First-principles data

compound & symmetry & functional & remark & result \\
\hline
C$_{10}$H$_6$Br$_4$Cl$_2$HgN$_2$ & #117 & r2SCAN+rVV10 & - & energy above hull (E$_{hull}$) 278 meV/atom; cohesive energy (E$_{coh}$) 4.45 eV/atom; ρ 3.28 g/cc; DFT+SOC formation energy -0.049 eV/atom \\
Cu$_2$ZrTeSeS & #12 & r2SCAN meta-GGA & - & number of 3d electrons per copper atom in filled states 9.7; band center ε_3d − E$_{VBM}$ of occupied Cu states -2.95 eV; number of 4d electrons per zirconium atom in filled states 2.9; number of 5s electrons per tellurium atom in filled states 1.8; band center ε_5s − E$_{VBM}$ of occupied Te states -12.10 eV; number of 5p electrons per tellurium atom in filled states 4.6 \\
LiNbFeSn & #216 & r2SCAN meta-GGA & - & valence-band separation E$_{v1}$ − E$_{v2}$ 0.00 eV \\
monoclinic UY2Rb2S6 & No. 12 & HSE06 hybrid DFT & - & computed E$_g$ 2.9 eV \\
Ba$_2$Ag & #12 & r2SCAN meta-GGA & metallic, and in good metals electrons carry most of the heat & Pugh's ductility index (B/G) 1.74; longitudinal sound velocity 2.25 km s⁻¹; shear wave velocity 1.28 km s⁻¹; mean sound speed 1.43 km s⁻¹; Debye temperature θ$_D$ 118 K; κ$_L$,min 0.21 W m-1 K-1 \\
orthorhombic MgCaBaSb2 & No. 36 & r2SCAN meta-GGA & - & bandgap (r2SCAN, SOC not included) 0.60 eV \\
Na$_{10}$Co$_4$O$_9$ & #2 & r2SCAN+U & - & electron DOS effective mass 0.64 m_0; conduction-band effective DOS at 300 K 1.3e+19 cm⁻³; energy of the next same-spin conduction band above the lowest conduction band 0.06 eV; hole DOS effective mass 16 m_0; effective valence band density of states (300 K) 1.6e+21 cm⁻³; energy separation to the next valence band of the same spin 0.00 eV \\
AcTcPO & #129 & r2SCAN meta-GGA & - & Im ε$_{inter}$ at ħω = 0.5 eV 8.0; Im ε$_{inter}$ at ħω = 0.75 eV 5.2; Im ε$_{inter}$ at ħω = 1 eV 5.9; Im ε$_{inter}$ at ħω = 1.25 eV 4.6; Im ε$_{inter}$ at ħω = 1.5 eV 4.5; Im ε$_{inter}$ at ħω = 2 eV 5.2 \\